| compound | system | theory | remark | magnitude of the cation off-centring relative to the anions, parallel to the surface, at the centre of the film [Å] | magnitude of the out-of-plane cation–anion polar displacement at the film center [Å] |
|---|---|---|---|---|---|
| 6-cation-layer rutile (P42/mnm) TiO2(100) slab in vacuum | after in-plane lattice relaxation, areas referred to the as-cut slab, bare surfaces | r²SCAN+rVV10 | not checked against measurements | 0.111 | 0.000 |
| freestanding (001)-oriented tetragonal HfO2 (P42/nmc) thin film with a thickness of 6 cation layers | hkl in the 3.6 × 3.6 × 5.2 Å cell setting, 2 HF/25 Å² adsorbed on each face | r²SCAN+rVV10 | not checked against measurements; it may have no barrier to the lower form; only metastable | 0.020 | 0.001 |
| freestanding (110)-oriented tetragonal Hf0.5Zr0.5O2 (P42/nmc) thin film with a thickness of 6 cation layers | indices in the a, b, c = 3.6, 3.6, 5.2 Å setting, Hf/Zr alternating plane by plane, after adsorption of 1 H2O per side per 26 Å² cell | r²SCAN+rVV10 | not checked against measurements; it may have no barrier to the lower form; only metastable | 0.026 | 0.000 |